- inverse spinel CuFe2O4 (space group Imma): DFT-r2SCAN energy by which FM order is favored over the best competing order -213 meV per magnetic atom
- Ti2CuHg (space group P4mm, #99): DFT-r2SCAN (remark: the magnetic order is undecided) energy by which FM order is favored over the best competing order 0.0 meV per magnetic atom